{"compound": "Ca-Pd compound CaPd5", "space_group": "P6/mmm", "system": "crystal structure from r2SCAN", "method": "r²SCAN", "average Fermi velocity [×10⁵ m/s]": 4.86}
{"compound": "Si(111), with one H on each top Si atom", "system": "etch step (*Si)GeF3 + F(g) → *Si• + GeF4(g) (F• breaking the last Ge-Si back bond, from the Ge side), 1.15 nm² cell", "method": "HSE06-D3(BJ)//r2SCAN+rVV10", "remark": "this method missed its lab check on barriers; a barrierless path may exist; a lower path may exist; its electronic state is in doubt; no saddle was found; semilocal DFT tends to lower or remove radicals' barriers", "Ea from the initial state of the path [eV]": 0.12, "largest cumulative energy rise from any state to a later one on the reaction and desorption pathway [eV]": 0.12}
{"compound": "wurtzite AlN", "space_group": "P63mc", "system": "nitrogen-site vacancy, spin magnetic moments of 0 and 1 μB in charge states +3 and +2, respectively", "method": "DD-r2SCAN + one-dimensional multiphonon theory with HSE06 coupling", "remark": "the repulsion is overstated; such values missed their lab check badly, and real capture can be far faster", "direct multiphonon hole capture cross-section at 300 K, charge state +2 [cm²]": 1.4e-22}
{"compound": "3L H-MoTe2 (AbA BaB AbA)", "system": "sites labeled bottom to top, uppercase for anions and lowercase for cations", "method": "HSE06-D3(BJ) on r2SCAN+rVV10 geometries", "remark": "not checked against measurements", "out-of-plane potential difference (top minus bottom, in vacuum) [mV]": 0.0, "out-of-plane dipole moment per unit area P_2D (positive upward) [pC/m]": 0.000}
{"compound": "GaAs (gallium arsenide)", "space_group": "F-43m", "system": "uniaxial strain εzz, z ⊥ (110), εxx = εyy = εxy = 0", "method": "r²SCAN", "stored elastic energy at 1.2% elongation [meV atom⁻¹]": 1.4, "stored elastic energy at 3% elongation [meV atom⁻¹]": 8.6, "stored elastic energy at 6% elongation [meV atom⁻¹]": 32.6, "stored elastic energy at 9% elongation [meV atom⁻¹]": 68.8, "stored elastic energy at 12% elongation [meV atom⁻¹]": 114.6, "stored elastic energy at 15% elongation [meV atom⁻¹]": 167.6}
{"compound": "amorphous HfO2 with 6.7 OH per nm²", "system": "C atom (bonded to 3 H and Al; C-Al 1.99 Å) of intact adsorbed AlMe3, coverage 0.84 per nm²", "method": "HSE06 ΔSCF on r2SCAN+rVV10 geometries", "remark": "its lab check passed, but had no case like this; one small patch, and a learned potential made the glass; a bond of the surface opens", "binding energy Eb of the carbon 1s level with respect to the vacuum level of the surface without adsorbates (calibrated to one measured line) [eV]": 288.03}
{"compound": "gas-phase reaction P(iBu)3 → P(iBu)2 + iBu", "method": "PBE0-D3(BJ)", "bond dissociation enthalpy at 298 K [kJ/mol]": 288.2, "entropy of reaction at 298 K and 1 bar [J/(mol K)]": 220}
{"compound": "ZrO2:Ba (Pca2₁, 3.12% cation-site substitution, 1.56% of O sites vacant for charge balance)", "system": "film orientation (111), -1% biaxial strain, Zr31BaO63 simulation cell, one quasi-random structure", "method": "r2SCAN+rVV10", "mean Bader charge on Ba atoms [e]": 1.53, "mean Bader charge on Zr atoms [e]": 2.68, "mean Bader charge on O atoms [e]": -1.34}